First-principles data

tetragonal ordered Cs₁.₅K₀.₅In₃ [I-4m2] by HSE06 hybrid DFT → computed bandgap energy 0.36 eV
(10-11) rhombohedral Cu7 In6 surface [R-3m], 4.4 Å film by DFT (PBEsol) → computed bandgap energy 0.00 eV
InGaSSe [P3m1], sheet, 4 layers by rVV10 → computed bandgap energy 0.25 eV
(010) monoclinic Au6 In2 Sn1 surface [C2/m], 8.0 Å film by HSE06 hybrid DFT → computed bandgap energy 0.00 eV
(11-20) trigonal Al1 Au6 La2 surface [P-3m1], 6.3 Å film by HSE06 hybrid DFT → computed bandgap energy 0.00 eV
(10-10) trigonal Ag2 La1 Li1 P2 surface [P-3m1], 14.8 Å film by DFT (PBEsol) → computed bandgap energy 0.00 eV
orthorhombic ordered AlP₀.₄As₀.₂Sb₀.₄ [Imm2] by MN12-SX → computed bandgap energy 1.38 eV
orthorhombic Co1 Ni1 Zr4 [Cmme] by SOGGA11 → computed bandgap energy 0.00 eV
orthorhombic ordered Sc₄As₀.₅P₀.₅Bi₃ [Immm] by v2-sregTM → computed bandgap energy 0.00 eV
(010) orthorhombic Ga5 Ni1 Pd1 Sr1 surface [Imm2], 17.8 Å film by HSE12s → computed bandgap energy 0.00 eV
(001) orthorhombic ordered Sn₀.₅Ge₀.₅O₂ surface [Pmmm], 9.8 Å film by HSE06 hybrid DFT → computed bandgap energy 2.61 eV
triclinic In1 S2 Sb3 Te4 [P1], free-standing 2D crystal, 2 layers by HISS → computed bandgap energy 0.87 eV
(001) monoclinic Br1 I2 La1 surface [P2₁/m], 7.5 Å film by HSEsol+SOC → computed bandgap energy 3.60 eV
(110) tetragonal Si6 V1 W2 surface [I4/mmm], 9.0 Å film by r2SCAN+SOC → computed bandgap energy 0.00 eV
(10-10) hexagonal As1 Fr1 Sn1 surface [P6₃mc], 3.7 Å film by HISS+SOC → computed bandgap energy 0.99 eV
Co2ZrGe2 [Fmmm] by HISS+SOC → computed bandgap energy 0.00 eV
(10-10) hexagonal Mg1 Rh1 Y1 surface [P-62m], 12.5 Å film by HSE06 hybrid DFT → computed bandgap energy 0.00 eV
(110) tetragonal Ru2 Si1 W1 surface [P4/mmm], 8.1 Å film by HSEsol+SOC → computed bandgap energy 0.00 eV
K1 Sc1 Se2, slab model of the (11-20) surface, about 14 Å thick (on the ordered crystal's own axes), with Ag for the outermost K by HSE06 hybrid DFT → computed bandgap energy 2.22 eV
orthorhombic B2 Co5 Ga1 [Immm] by HSE06 hybrid DFT (remark: doubtful: it relaxed to a cell whose proportions differ from the given one's by over 8%) → computed bandgap energy 0.00 eV
(11-20) hexagonal Al2 Ca1 Pd4 Y1 surface [P-6m2], 8.6 Å film by r2SCAN meta-GGA → computed bandgap energy 0.00 eV
tetragonal GdVO₄ (gadolinium vanadate) [I4₁/amd], (100)-oriented surface, 10.8 Å film by HSE06 hybrid DFT → computed bandgap energy 4.24 eV
tetragonal Au1 Rb1 S2 [P4/mbm] by HSE06 hybrid DFT → computed bandgap energy 2.20 eV
YGeS [P4/nmm], (101) surface, 6.9 Å film by HSE06 hybrid DFT → computed bandgap energy 1.33 eV
(001) orthorhombic Ir1 Rh1 Ti2 surface [Cmcm], 8.5 Å film by HSE06 hybrid DFT → computed bandgap energy 0.00 eV
In2 La1 Pd1, slab model of the (001) surface, about 11 Å thick, with Cd for the outermost In by HSE06 hybrid DFT → computed bandgap energy 0.00 eV
RaMnSbF [P4/nmm] by DFT (PBEsol) (remark: not the ground state) → computed bandgap energy 0.00 eV
orthorhombic As2 Bi1 Pd7 [Fmmm] by HSE06 hybrid DFT → computed bandgap energy 0.00 eV
monoclinic Ag3 Au2 Pd2 [C2/m] by vdW-DF-C09 → computed bandgap energy 0.00 eV
tetragonal I4 N4 Th3 Zr1 [I4mm] by RS-DDH → computed bandgap energy 3.37 eV
(11-20) rhombohedral Ba1 Co1 F6 surface [R-3m], 7.3 Å film by r2SCAN+rVV10 → computed bandgap energy 1.05 eV
ZrMo2B4 [Immm], (010) surface, 8.2 Å film by r2SCAN meta-GGA → computed bandgap energy 0.00 eV